Simulation summary

La2Rh2Bi, (100)-oriented film, with a thickness of about 8 Å, orientation given in the ordered crystal's own axes
functional: DFT-PBEsol
remark: doubtful
DOS within ~0.2 eV of E_F: 0.413 states/eV per atom

Au2Cu (space group I4/mmm), Cd substituting for Au, 1 in 18
functional: r2SCAN+rVV10
remark: doubtful
ΔE_sub: -0.27 eV

L12 VRh3, (311) surface plane, t_film = 6.8 Å
functional: HSE12s
remark: doubtful: it includes the strain energy of another functional's geometry
specific surface energy: 2.83 J/m2

Mg6CuZn (space group I4/mmm), (100) surface, 8.8 Å film
functional: DFT-r2SCAN
specific surface energy: 0.84 J/m2

RuPtNi2Al2 (space group P4mm), (110) surface, 7.9 Å film
functional: DFT-r2SCAN
DOS within ~0.2 eV of E_F: 0.711 states/eV per atom

CsK2CoO2 (space group I4/mmm, #139), Rb substitutional on Cs, substitution level 1/5
functional: r2SCAN+rVV10
ΔE_sub: 0.15 eV

IrGe4 (space group P3121), Sc substituting for Ir, 1 in 6
functional: rev-vdW-DF2
remark: doubtful: it includes the strain energy of another functional's geometry
ΔE_sub: 1.12 eV

Ti3Ru2Sn3 (space group P-62m)
functional: DFT-PBEsol
DOS within ~0.4 eV of E_F: 0.587 states/eV per atom

MgCdSeTe (space group Cc)
functional: DFT-HSE06
electron effective mass: 0.16 m₀

Tc2P3, (100)-oriented film, ~10 Å thick, outermost P replaced by As
functional: DFT-PBEsol
WF: 4.93 eV

Rb3ZnH5 (space group I4/mcm, #140), Cu substitutional on Zn, substitution level 1/4
functional: DFT-r2SCAN
total spin moment m_s of the cell: 1 Bohr magnetons
maximum site-projected spin moment: 0.370 Bohr magnetons

WSTe (space group Pmma, #51), two-dimensional crystal, 2 ML
functional: r2SCAN+D3(BJ)
energy of cleavage: 0.47 J/m2

Ca3Zn2Ge4 (space group C2/m), (010) surface, 4.2 Å film
functional: DFT-PBEsol
specific surface energy: 0.98 J/m2

1T-palladium ditelluride, Nb substitutional on Pd, substitution level 1/9
functional: DFT-PBEsol
DOS within ~0.4 eV of E_F: 0.489 states/eV per atom

TlGeSbBr6 (space group P312), (11-20) surface, 10.7 Å film
functional: DFT-HSE06
remark: doubtful: the cells may differ in a second way, such as a distortion that only some of them made, so their differences needn't come from the stated change
computed lowest direct bandgap: 3.076 eV

RhNiCu4 (space group P4/mmm, #123)
functional: MACE-MPA-0 (machine-learned potential)
bulk modulus: 150 GPa